HSE06 hybrid DFT gives a (110)-oriented YBO2Se surface in No. 36 (Se-terminated, with Y beneath, from the bulk band edges) a conduction band minimum below the vacuum level of 2.56 eV.
HSE06 hybrid DFT predicts that La on Ba's site in BaTi2F10 in C2/c (remark: further charges may be stable) has a (1+/0) level relative to the valence band maximum of 5.17 eV and a (1+/0) level's depth below the conduction band minimum of 1.03 eV.